Calculated properties

We ran r²SCAN on BaIn (Cmcm) and found that its ΔEf is -0.58 eV/atom.